First-principles data

r2SCAN on HSE06 geometries gives Y on Hf's site next to interstitial H in HfZrO4 [Pc] (polar orthorhombic phase, Hf and Zr in alternate (001) planes, charge -1, spin 1/2, about C1 symmetry, nucleus: O with 1 H at 1.02 Å, 1 Hf at 2.11 Å, 1 Zr at 2.24 Å and 1 Y at 2.38 Å, 3.44 Å from the atom with the most spin) (remark: this charge is never the stable one) a quadrupole coupling eQVzz/h of ¹⁷O of -6.34 MHz and a net spin on the atom (in its Voronoi cell) of 0.073 electrons.
RPBE//rev-vdW-DF2 gives the reaction Ti(CH3CH(CH2)O)(CH3CH(CH3)O)* → Ti(CH3CH(CH3)O)* + CH3CH(CH2)O* on Si/Ti-terminated Ti5Si3(0001) (remark: this method puts whole depositions too far uphill; the program warned about an electronic state) a reaction energy (each species adsorbed separately) of 0.49 eV.
r2SCAN meta-GGA predicts that C interstitial near the nitrided SiO$_2$/4H-SiC interface on the polar faces (5.6 Å into the amorphous SiO2 from interface 2, the C face, (000-1), of 4H-SiC against nitrided SiO2, bonded to 2 O + 1 Si at charge +2, bonded to 1 O + 2 Si at charge -2) (remark: one site in one model; a metastable level in HSE06; includes a wider rearrangement of the stack; the same calculation in HSE06 missed its lab check) has a transition level above valence band of 4H-SiC (+1/0) of 0.29 eV.
HSE06 on r2SCAN+rVV10 geometries predicts that (Mg, Ti) co-doped layered hexagonal Al$_{0.75}$Sc$_{0.25}$N with 8.33% Mg and 8.33% Ti on the cation sites, layers held flat (σ = 0, single SQS configuration, Al$_{28}$Sc$_{12}$Ti$_4$Mg$_4$N$_{48}$) (remark: not checked against measurements) has an energy relative to the wurtzite phase of 44.5 meV per formula unit.
BEEF-vdW on rev-vdW-DF2 geometries predicts that an ordered monolayer of the thiol C11H24S (R-SH → RS* + H*, R = undecyl, H* on a surface anion) on pristine AlN(10-10) (coverage 4.32 molecules nm⁻², 2 per surface cell) (remark: not checked against measurements) has a reaction energy per molecule (from the uncoated surface and the gas, negative if favourable) of -3.36 eV.
HSE06 hybrid DFT gives the Ti$_{\mathrm{Ga}}$-Li$_{\mathrm{Ga}}$ associate in β-Ga$_2$O$_3$ (charge +1, spin 1, on the Ga site with 4 O at a mean 1.84 Å and the Ga site with 6 O at a mean 2.00 Å, about C1 symmetry, nucleus: Li with 4 O at 1.84 to 1.95 Å, part of the defect, 1.93 Å from the atom with the most spin) an isotropic ⁷Li hyperfine coupling a of -2.91 MHz, an axial ⁷Li hyperfine coupling b (A∥ = a + 2b) of -1.20 MHz, a quadrupole coupling eQVzz/h of ⁷Li of 0.16 MHz, a net spin on the atom (in its Voronoi cell) of -0.006 electrons, a net s spin on the atom (in its PAW sphere) of -0.001 electrons and a net p spin on the atom (in its PAW sphere) of -0.002 electrons.
r2SCAN-D4/SMD//B3LYP-D4 gives the Si-N cleavage reaction in the SiN_x wet etch by aqueous HF (model cluster Si(NH$_2$)$_3$-NH$_2$) (2 added explicit waters, c(etchant) = 1 mol/L, along the associative path) (remark: this method missed its lab check; ωB97M-V's Si-N barriers are far below those from measured etch rates) a Gibbs energy barrier at 25 °C (largest rise from the reactants or any minimum reached first) of 17.7 kJ/mol and a log10 of the Eyring rate per bond in s⁻¹ (25 °C, 1 mol/L of etchant) of 9.7.
rev-vdW-DF2 gives the step HCOOH* + O* → HCOO* + OH* on Ru(0001) with a preadsorbed O coverage of 5.9 nm⁻² (surface cell area 1.02 nm²) (remark: this method missed its lab check on clean surfaces' barriers) an activation barrier from the separately adsorbed reactants of 0.31 eV, a reverse activation barrier from the separately adsorbed products of 0.64 eV and an energy of the transition state less that on the clean surface, both relative to the gas of 0.37 eV.
PBEsol (partly with r2SCAN force constants) + T-matrix and Boltzmann transport gives the S$_{\mathrm{O}}$ defect in alpha-Al$_2$O$_3$ [R-3c] (S shifted off its lattice site (interstitial-like, adjacent vacancy), net defect charge +4, no phonon scattering by carriers, direction-averaged) (remark: the same calculation in r2SCAN missed its lab check on dopants that give free carriers; the defect's scattering is probably a little low) a threshold defect concentration (lowering the lattice thermal conductivity at 300 K by 10%) of 1.4e+19 cm⁻³ and a threshold defect concentration (lowering the lattice thermal conductivity at 300 K by 50%) of 1.9e+20 cm⁻³.
r2SCAN ΔSCF on r2SCAN+rVV10 geometries gives a Co atom (bonded to N and 3 C) of intact adsorbed Co(CO)3(NO) on pristine rhodium (111) substrate (surface coverage 1.01 nm⁻²) (remark: its lab check passed, but had no case like this; its calibration, in a metal, may not carry over; at best metastable, as a reacted form is lower; less sure for a transition metal in a compound) a core-level Co 2p3/2 binding energy (from the Fermi level, calibrated to one measured line) of 779.08 eV.
HSE06+D3(BJ) + transition-state theory with a kT/h prefactor predicts that an O dangling bond (backed by two Al) near the interface of amorphous Al$_2$O$_3$ on monolayer MoS$_2$ (1.6 Å into the amorphous Al2O3 from interface 1, total charge 0, reaction: O-H + H′2 → O-H′ + HH′) (remark: one path at one site in one model; an end point may not be fully relaxed; the path dips below its start; not checked against measurements) has a log10 of the zero-point-corrected forward rate per second (at 125 °C) of -5.3 and a log10 of the zero-point-corrected forward rate per second (at 400 °C) of 2.4.
PW6B95-D3(BJ)//ωB97X-D3(BJ) predicts that the gas-phase ligand exchange AlH2(C2H5) + SiH4 → AlH3 + SiH3CH2CH3 (remark: not checked against measurements) has an activation enthalpy at 298 K (from separated reactants, singlet path) of 75.0 kJ/mol.
harmonic transition-state theory on r2SCAN+rVV10//rev-vdW-DF2 gives the reaction Si2H6* → SiH3SiH2* + H* on Mo(110) precovered with 3.6 Br per nm² (1.12 nm² cell) (remark: the same calculation in rev-vdW-DF2 missed its lab check on clean surfaces' barriers; may be too fast, as any rise to the separated fragments isn't counted; a reactant or product has no intact minimum; further bonds break past the saddle) a log10 of the reaction probability per collision from the gas (300 °C, if the layer doesn't block it) of 0.0.
PW6B95-D3(BJ)//ωB97X-D3(BJ) gives the protonolysis reaction WO(NH$_2$)$_2$F$_2$(g) + NH$_3$(g) → WO(NH$_2$)$_3$F(g) + HF(g) (remark: the same calculation in ωB97M-V missed its lab check on activation energies; the saddle lies below the separated products) an activation enthalpy at 298 K (from separated reactants, singlet path) of 37.0 kJ/mol.
optB86b-vdW on r2SCAN geometries gives Au on N's site in VN [P-6m2] (remark: not checked against measurements) a solution energy (against bulk Au and N2) of 11.61 eV.
harmonic transition-state theory on RPBE//rev-vdW-DF2 gives CCHC(O)O* dissociation into CHC* and CO$_2$* on Pt(111) a log10 of the forward rate constant in s⁻¹ (200 °C) of 5.0, a log10 of the forward rate constant in s⁻¹ (300 °C) of 6.7, a log10 of the forward rate constant in s⁻¹ (400 °C) of 7.9 and a log10 of the backward rate constant in s⁻¹ (300 °C, per site at unit coverages) of 2.3.